Simulation summary

compound & symmetry & method & remark & E_f [eV atom⁻¹] & experiment \\
\hline
ordered Sc0.625Ga0.375N & #99 & r2SCAN+D3(BJ)-ATM & - & -1.5 & - \\
Cs2Cd2SnTe4 & #12 & PET-OMAD-S (machine-learned potential) & - & -0.6 & - \\
ordered Mg0.25Cd0.5Zn0.25S & #6 & GGA-PBEsol & - & -0.9 & - \\
Nb3CN2 & #8 & HSE & doubtful: it includes the strain energy of another functional's geometry & -0.9 & - \\
BaAu2Bi2 & #11 & GGA-PBEsol & - & -0.5 & - \\
Al3In5 & Amm2 & vdW-DF-C09 & - & 0.2 & - \\
CoAg5 & #65 & r2SCAN+rVV10 & not the ground state & 0.2 & - \\
TiSiC2 & #156 & LDA & - & -0.1 & - \\
BaSrLaTaO6 & Cm & mBEEF & - & -3.4 & - \\
YPdGa2 & R-3m & HSE & doubtful: it includes the strain energy of another functional's geometry & -0.8 & - \\
SrMgAl3 & #119 & GGA-PBEsol & - & -0.2 & - \\
Hf3Fe2Ni & #123 & GGA-PBEsol & - & -0.4 & - \\
TaRhCo4 & #216 & r²SCAN & - & -0.2 & - \\
Mg3Y2Hf & #123 & HSE & - & 0.0 & - \\
barium metavanadate & #55 & r²SCAN & - & -2.8 & BaV2O6 (C222): formation enthalpy -2282 kJ/mol (298 K) \\
TiW5Si4 & #123 & GGA-PBEsol & - & 0.0 & - \\
Cs2KOCl & #123 & r2SCAN+D4 & - & -1.5 & - \\
LiAgIn2S4 & #82 & r2SCAN+D3(BJ)-ATM & - & -0.9 & - \\
Hf2TiNbGe2 & P-4m2 & WC & doubtful: it includes the strain energy of another functional's geometry & -0.7 & - \\
NbCd2Ag & #123 & LDA & - & 0.0 & - \\
Rb2AgCl7 & I4/mmm & TM & - & -1.0 & - \\
BaAg3Ga & #107 & optB88-vdW & doubtful: it includes the strain energy of another functional's geometry & -0.3 & - \\
RbCaAuS2 & #67 & vdW-DF-C09 & doubtful: it relaxed to a cell whose proportions differ from the given one's by over 8% & -1.4 & - \\
NaAuSe & #216 & HSE & - & -0.5 & - \\